Calculated properties

r2SCAN meta-GGA gives an O atom (bonded to 1 In, 1 Ga and 1 Zn; to 2 In, 1 Ga and 1 Zn without the defect; 1.55 Å from the defect) at interstitial H (charge -1; as a hydroxyl; nearest metals Zn at 2.6 Å, In at 2.7 Å, In at 2.7 Å, In at 2.7 Å and In at 2.9 Å) in a-InGaZnO4 (cooling rate 270 K/ps) (remark: such values missed their lab check; a learned potential made the glass; it may ionize in a larger cell; metals trap two of the electrons, and in HSE06 such forms are almost never as stable as charge +1) an oxygen-17 quadrupolar coupling C_Q of 2.92 MHz and an EFG asymmetry parameter η of 0.25.